Calculated properties

According to PBEsol, the band of the rock of SiH3 bonded to Si (2 modes per cell) at the reacting site before the step SiH3* → SiH* + H2(g) (at two bonded surface atoms (Si-SiH3 and Si-H)) on otherwise H-passivated (110) surface of Si (lateral cell size 1.3 nm²) (remark: not checked against measurements; rough, from few k-points) has a total in-plane IR intensity per cell (both components added) of 2.9 km/mol.
At the PBEsol level, the band of the Si-O stretch of OH bonded to Si (mixed with the motion of the slab's own bonds; the lower in wavenumber of 2 such; one mode per cell) at the reacting site after the step O-H* + Mo(NtBu)2(NMe2)2 → O-Mo(NtBu)2(NMe2)* + HNMe2 on SiO2(101) (α-cristobalite, 4.9 single silanols/nm²) (lateral cell size 1.6 nm²) (remark: not checked against measurements; the product may have lower forms) shows an IIR per cell (E ⊥ surface) of 9.3 km/mol.